DFT results

1. Ni3Sn-type Ti₃In: r2SCAN meta-GGA elongation ratio of the Wulff shape 1.06, Wulff shape flatness 1, percentage area of the main crystallographic form in the equilibrium habit 47 %, weighted surface energy of the Wulff shape 1.86 J/m^2, formation energy E_f of 5 nm NPs 0.086 eV atom⁻¹, particle sphericity from the Wulff construction 0.95
2. TiS₂ (P3̄m1): r2SCAN meta-GGA elongation ratio of the Wulff shape 1, percentage area of the main crystallographic form in the equilibrium habit 82 %
3. Fe₇Al (I4/mmm): r2SCAN meta-GGA elongation ratio of the Wulff shape 1, Wulff shape flatness 1.04, weighted surface energy of the Wulff shape 2.423 J/m^2, formation energy E_f of 5 nm NPs 0.124 eV atom⁻¹, particle sphericity from the Wulff construction 0.97
4. La₃InBr₃ (Pm3̄m): r2SCAN+rVV10 elongation ratio of the Wulff shape 1, Wulff shape flatness 1, weighted surface energy of the Wulff shape 0.556 J/m^2, formation energy E_f of 5 nm NPs -1.364 eV atom⁻¹
5. Sc₃CoC₄ (Immm): r2SCAN+rVV10 elongation ratio of the Wulff shape 1.02, Wulff shape flatness 1.15, weighted surface energy of the Wulff shape 2.02 J/m^2, formation energy E_f of 5 nm NPs -0.380 eV atom⁻¹, particle sphericity from the Wulff construction 0.91
6. CaYRh₂ (P4/mmm): r2SCAN+rVV10 elongation ratio of the Wulff shape 1, Wulff shape flatness 1.017, weighted surface energy of the Wulff shape 1.54 J/m^2, formation energy E_f of 5 nm NPs -0.374 eV atom⁻¹, particle sphericity from the Wulff construction 0.97
7. ZrSnF6 (P2/c): r2SCAN+rVV10 elongation ratio of the Wulff shape 1.44, Wulff shape flatness 1.39, percentage area of the main crystallographic form in the equilibrium habit 43 %, weighted surface energy of the Wulff shape 0.326 J/m^2, formation energy E_f of 5 nm NPs -3.436 eV atom⁻¹, particle sphericity from the Wulff construction 0.83
8. Sc₇Ni₂Te₂ (Imm2): r2SCAN+rVV10 elongation ratio of the Wulff shape 1.27, Wulff shape flatness 1.02, percentage area of the main crystallographic form in the equilibrium habit 39 %, weighted surface energy of the Wulff shape 1.16 J/m^2, formation energy E_f of 5 nm NPs -0.500 eV atom⁻¹, particle sphericity from the Wulff construction 0.93
9. Zr3Si (P42/n): r2SCAN meta-GGA elongation ratio of the Wulff shape 1, Wulff shape flatness 1.028, percentage area of the main crystallographic form in the equilibrium habit 24 %, weighted surface energy of the Wulff shape 1.91 J/m^2, formation energy E_f of 5 nm NPs -0.292 eV atom⁻¹, particle sphericity from the Wulff construction 0.97
10. Nb₂PdSe₆ (C2/m): r2SCAN+rVV10 elongation ratio of the Wulff shape 1.88, Wulff shape flatness 2.39, percentage area of the main crystallographic form in the equilibrium habit 57 %, weighted surface energy of the Wulff shape 0.381 J/m^2, formation energy E_f of 5 nm NPs -0.723 eV atom⁻¹, particle sphericity from the Wulff construction 0.71
11. BaIr2In9 (P6/mmm): r2SCAN+rVV10 elongation ratio of the Wulff shape 1, Wulff shape flatness 1.06, percentage area of the main crystallographic form in the equilibrium habit 41 %, weighted surface energy of the Wulff shape 0.95 J/m^2, formation energy E_f of 5 nm NPs -0.208 eV atom⁻¹, particle sphericity from the Wulff construction 0.97
12. HoMn₂Ge₂ (I4/mmm): r2SCAN meta-GGA elongation ratio of the Wulff shape 1, Wulff shape flatness 1.34, weighted surface energy of the Wulff shape 1.09 J/m^2, formation energy E_f of 5 nm NPs -0.415 eV atom⁻¹, contribution of {001} to the surface area of the equilibrium crystal shape (ECS) 0.9 %